Simulation summary

Formula	System	Functional	Remark	Result
δ-ZnCl2(100)	reaction Zn* + 2 Cl* + THF(g) → Zn vacancy + ZnCl2(THF)(g) at a top Zn atom (originally bonded to 4 Cl), 1.82 nm² cell	RPBE//r2SCAN+rVV10	not checked against measurements	ΔE_rxn per atom removed (overall reaction) 0.81 eV
a-GaZnO (Ga:Zn = 5:1)	Ga atom (neighbours O at 1.80, 1.83 and 1.84 Å; nearest metal Ga at 2.51 Å; 4.83 Å from the defect) with the most spin in its sphere at an O vacancy holding one H (charge 0; as H on metal; the missing O was bonded to 3 Ga; nearest metals Ga at 1.7 Å, Ga at 1.8 Å, Ga at 2.4 Å, Ga at 3.4 Å and Ga at 3.7 Å)	LAK on r2SCAN geometries	a learned potential made the glass; this form is never the stable one in HSE06	local s spin magnetization inside the PAW sphere 0.064 electrons; p-projected spin density integrated over the atomic PAW sphere 0.116 electrons; d-orbital spin population in the atom's PAW sphere 0.017 electrons
I⁺ fragment ion production via e⁻ + CF₃I → CF₃ + I⁺ + 2e⁻ in the gas phase	-	B2GP-PLYP-D3(BJ)//ωB97X-D3(BJ)	this method's mean absolute error is over its lab check's limit	thermodynamic threshold (T = 0 K) 12.43 eV
single Al interstitial in borosilicate glass containing four B per 15 Si atoms	net charge 0, mean of per-cell minimum-energy sites	r2SCAN+rVV10 on r2SCAN geometries	not checked against measurements; the glass is a bond-switching model	solution energy with bulk aluminum as the reference state 1.96 eV; solution energy referenced to the isolated Al atom -1.78 eV